r2SCAN+rVV10 gives a wurtzite-phase AlN (0001) layer between two grounded Ru (0001) contacts (8 cation planes thick, hcp Ru strained to fit the film, abrupt single-domain model, with 1/3 H added for each outermost cation at its top interface, polarized toward the top interface) (remark: not checked against measurements; includes any change in the interface's reconstruction) an energy change from the stoichiometric interface (relative to H2 at 0 K, uncorrected) of -0.28 eV per H added. LAK on r2SCAN geometries predicts that an O atom (neighbours Zn at 1.98 Å (which has 4 O), Zn at 1.98 Å (4 O), Zn at 2.00 Å (4 O), Zn at 2.04 Å (4 O); 2.73 Å from the defect) at an O vacancy holding one H (charge +1; as H on metal; the missing O was bonded to 5 Zn; nearest metals Zn at 1.9 Å, Zn at 2.3 Å, Zn at 2.3 Å, Zn at 2.4 Å and Zn at 2.7 Å) in Ga-Zn-O in the amorphous phase (Ga:Zn at. ratio 1:5) (remark: such values missed their lab check; a learned potential made the glass) has a quadrupole coupling C_Q of ¹⁷O of -2.94 MHz and a field-gradient asymmetry η of 0.48. DFT-HSE06 gives the point defect Si_i in Al7BN8 [Cm] (chemically ordered alloy) (remark: the guest may have taken a host atom's site) a distance from the Si atom to its nearest neighbour, N (charge +4) of 1.74 Å. ωB97M-V/SMD//B3LYP-D4 gives the reaction of HCl with the zirconium silicate model compound Zr(OSiH3)2(OH)-OSiH3 to break the Zr–O bond under aqueous conditions (reactants plus 3 explicit H2O, preformed etchant complex conc. 1 M, incoming group attaches to the metal first) (remark: this method missed its lab check; includes the metal's uptake of water; the metal may hold too few waters; forms with a further bridge, which can be much lower, were left out) an electronic energy of the reactant complex relative to the separated reactants of -144.7 kJ/mol, an electronic energy of the first transition state relative to the separated reactants (Zr-Cl forms) of -118.4 kJ/mol, an electronic energy of the first intermediate relative to the separated reactants (with the bond whole and a new group other than water on the metal) of -144.7 kJ/mol, an electronic energy of the second transition state relative to the separated reactants (3 H transfers) of -90.5 kJ/mol, an electronic energy of the second intermediate relative to the separated reactants (with the bond whole and a new group other than water on the metal) of -116.3 kJ/mol and an electronic energy of the third transition state relative to the separated reactants (Zr-O breaks) of -95.9 kJ/mol. DFT-r2SCAN gives a Ga atom (bonded to 4 O; 3.62 Å from the defect) at an O vacancy holding two H (charge 0; as two H on metals; the missing O was bonded to 1 Ga and 3 Zn; nearest metals Ga at 1.8 Å, Zn at 2.1 Å, Zn at 2.2 Å, Zn at 3.1 Å and Zn at 3.2 Å) in Ga-Zn-O in the amorphous phase (Ga:Zn at. ratio 1:2) (remark: such values missed their lab check; a learned potential made the glass; includes a lasting rearrangement of the glass) a quadrupole coupling C_Q of ⁷¹Ga of 11.2 MHz and a field-gradient asymmetry η of 0.51. r2SCAN ΔSCF predicts that F on O's site next to Li on Ga's site in beta-Ga2O3 [C2/m] (charge -1, on the O site with 3 Ga at 1.84 to 1.94 Å and the Ga site with 4 O at 1.84 to 1.87 Å, atom: Li with 3 O at 1.84 to 1.90 Å and 1 F at 1.98 Å, part of the defect) (remark: such values missed their lab check, which had only other elements) has a core-level Li 1s binding-energy shift (relative to Li on Ga's site at charge -2) of 0.04 eV, an initial-state part of the Li 1s shift (relative to Li on Ga's site at charge -2) of 0.09 eV and a final-state (screening) part of the Li 1s shift (relative to Li on Ga's site at charge -2) of -0.05 eV. DFT-HSE06 predicts that Y on In's site in wurtzite InN [P63mc] (neutral) has an on-site force constant of Y (softest direction) of 14.9 eV/Å², an on-site force constant of Y (intermediate direction) of 17.2 eV/Å² and an on-site force constant of Y (stiffest direction) of 17.2 eV/Å². DFT-PBEsol gives the band of the O-H stretch of hydrogen-bonded OH bonded to Si and Zr (one mode per cell) at the reacting site after the step O-SiMe3* + ZrCl4 → O-ZrCl3* + SiMe3Cl (earlier: SiMe3(NMe2) binds at O-H and loses NMe2 as HNMe2) on α-cristobalite SiO2(101) with 4.9 single silanols per nm² (1.6 nm² cell) (remark: not checked against measurements; the product may have lower forms) an infrared intensity (per cell, field normal to the surface) of 1.0 km/mol.